formula & symmetry & case & method & remark & substitution energy [eV] \\
\hline
NaCaLaF6 & P3, trigonal & Y replacing La (YLa), 1 in 6 & r2SCAN+D3(BJ) & - & -0.16 \\
AlB2-type TaB2 & P6/mmm, hexagonal & Au replacing Ta (AuTa), 1 in 24 & r2SCAN+SOC & doubtful: it includes the strain energy of another functional's geometry & 5.23 \\
gamma-MoC & P-6m2 & Ni substituting for Mo, 1 in 18 & DFT-HSE06 & - & 3.76 \\
CoPtZn2 & P4/mmm, tetragonal & Ni replacing Zn (NiZn), 1 in 16 & r2SCAN+rVV10 & - & 0.48 \\
In4P2AsSb & Cm & Si substituting for P (site 3 of 4), 1 in 8 & DFT (LDA) & doubtful: it includes the strain energy of another functional's geometry & 1.30 \\
NbMo4Pt2Cu & P-4m2, tetragonal & Mn replacing Cu (MnCu), 1 in 4 & r2SCAN+rVV10 & doubtful: it includes the strain energy of another functional's geometry & -0.48 \\
ZrSnPtS6 & P3m1, trigonal & Ta replacing Zr (TaZr), 1 in 4 & r2SCAN+D3(BJ) & - & 2.03 \\
B2 CoGa & Pm-3m, cubic & Pd replacing Co (PdCo), 1 in 16 & PET-OMat-S (machine-learned potential) & - & -0.16 \\
NbRh & Pmma, orthorhombic & In replacing Rh (InRh) (site 1 of 2), 1 in 12 & MACE-MPA-0 (machine-learned potential) & - & 1.39 \\
triclinic CaGe2O5 & - & C replacing O (CO) (site 1 of 5), 1 in 20 & DFT-r2SCAN & - & 7.51 \\
Tl3PO4 & P63 & Si substituting for P, 1 in 4 & DFT-HSE06 & doubtful: it includes the strain energy of another functional's geometry & 1.78 \\
Sr2SnO4 & P4_2/ncm, tetragonal & Ge replacing Sn (GeSn), 1 in 4 & MS-B86bl & doubtful: it includes the strain energy of another functional's geometry & 0.01 \\
ordered In0.125Ga0.875P0.25As0.75 & Cm, monoclinic & Sb replacing As (SbAs) (site 3 of 6), 1 in 12 & OFR2 & doubtful: it includes the strain energy of another functional's geometry & 0.55 \\
In3Ga3As4Sb2 & Pmm2, orthorhombic & P replacing Sb (PSb) (next to 4 In), 1 in 4 & DFT-HSE06 & - & -0.48 \\
Al6P2AsSb3 & P3m1, trigonal & Se replacing Sb (SeSb) (site 1 of 3), 1 in 12 & AM05 & doubtful: it includes the strain energy of another functional's geometry & -0.68 \\
CdSnSCl2 & Cmcm, orthorhombic & Se replacing Cl (SeCl), 1 in 12 & rVV10 & - & 2.28 \\
AuCu3-type ScGa3 & - & Cd replacing Ga (CdGa), 1 in 24 & DFT-HSE06 & - & 0.35 \\
W2Rh9Ga & P4/mmm, tetragonal & Ta replacing W (TaW), 1 in 8 & DFT-PBEsol & - & -1.19 \\
Ba2ZrFeO6 & Fm-3m, cubic & La replacing Ba (LaBa), 1 in 6 & DFT-PBEsol & - & -1.78 \\
lutetium aluminum garnet (Lu3Al5O12) & - & Ti replacing Lu (TiLu), 1 in 12 & DFT-PBEsol & - & 2.95 \\
Ta3Si & P1, triclinic & Nb replacing Ta (NbTa) (4-fold site), 1 in 24 & DFT-r2SCAN & - & -0.04 \\
CuBS2 & I-42d & Sb substituting for B, 1 in 8 & DFT-PBEsol & - & 3.15 \\
VH4O2Cl2 & C2/m & S substituting for Cl, 1 in 10 & DFT-PBEsol & not the ground state & 0.45 \\
SrSnF6 & R-3 & In substituting for Sn, 1 in 4 & DFT-r2SCAN & - & 4.22 \\
ScRuPtSn & I-4m2, tetragonal & Ge replacing Sn (GeSn), 1 in 8 & MACE-MPA-0 (machine-learned potential) & - & 0.27 \\
ZrTi2Al5 & I4/mmm & Sn substituting for Al (next to 8 Al and 4 Zr), 1 in 25 & BEEF-vdW & doubtful: it includes the strain energy of another functional's geometry & 0.82 \\
B1 TiC & - & Lu replacing Ti (LuTi), 1 in 16 & SevenNet-l3i5 (machine-learned potential) & - & 2.08 \\
ordered Hf2Se0.5S0.5 & P-6m2, hexagonal & Ti replacing Hf (TiHf) (3-fold site), 1 in 16 & DFT (LDA) & doubtful: it includes the strain energy of another functional's geometry & 0.24 \\
BaN6 & P2_1/m, monoclinic & Sr replacing Ba (SrBa), 1 in 4 & DFT-r2SCAN & - & 0.19 \\
K2Te5 & C2/m, monoclinic & Sb replacing Te (SbTe) (4-fold site), 1 in 20 & DFT-r2SCAN & - & 0.73 \\
C14 Laves phase TiCr2 & - & Pd replacing Cr (PdCr) (6-fold site), 1 in 24 & MACE-MPA-0 (machine-learned potential) & - & -0.29 \\
3R-LaCuO2 & - & Pt replacing Cu (PtCu), 1 in 8 & optPBE-vdW & - & 1.56 \\